DFT results

| Compound | Space group | Case | Theory | Remark | Substitutional energy [eV] |
|---|---|---|---|---|---|
| Hf3C2Si | P63/mmc, No. 194 | Mo incorporated on the Hf sublattice (Mo_Hf) (3-fold site), on 1 of 18 sublattice sites | r2SCAN | - | 1.56 |
| ordered In0.75Al0.25As0.5Sb0.5 | Cm, No. 8 | Se incorporated on the Sb sublattice (Se_Sb) (site 1 of 4), on 1 of 8 sublattice sites | optPBE-vdW | doubtful: it includes the strain energy of another functional's geometry | -0.60 |
| Pb7S4Se3 | P1, No. 1 | I incorporated on the Se sublattice (I_Se) (site 2 of 3), on 1 of 6 sublattice sites | r2SCAN | doubtful: it includes the strain energy of another functional's geometry | 1.25 |
| Nb2GaC MAX phase | P63/mmc | Mg substituting for Ga, 1 in 8 | r2SCAN+SOC | - | 1.01 |
| HfTi2NbN4 | P4mm, No. 99 | As incorporated on the N sublattice (As_N) (next to 1 Hf, 4 Nb and 1 Ti), on 1 of 16 sublattice sites | PBEsol | - | 4.83 |
| ZrCo3B2 | P6/mmm, No. 191 | C incorporated on the B sublattice (C_B), on 1 of 12 sublattice sites | PBEsol | - | 1.11 |
| AlB2-type HfB2 | P6/mmm | Li substituting for Hf, 1 in 8 | LDA | doubtful: it includes the strain energy of another functional's geometry | 3.51 |
| TaPt2Ni | Pmmn | Ti substituting for Ta, 1 in 8 | BEEF-vdW | doubtful: it includes the strain energy of another functional's geometry | -0.40 |
| LuF3 | Pm-3m | Cl substituting for F, 1 in 24 | SevenNet-l3i5 (machine-learned potential) | - | 2.93 |
| Rh4NiSi2 | R-3m, No. 166 | As incorporated on the Si sublattice (As_Si), on 1 of 8 sublattice sites | LDA | doubtful: it includes the strain energy of another functional's geometry | 1.14 |
| Ta4NbN5 | Cm | Hf substituting for Ta (site 3 of 4), 1 in 12 | PBEsol | - | -0.18 |
| anti-CdI2-type Ti2O | - | W incorporated on the Ti sublattice (W_Ti), on 1 of 18 sublattice sites | PBEsol | - | 2.37 |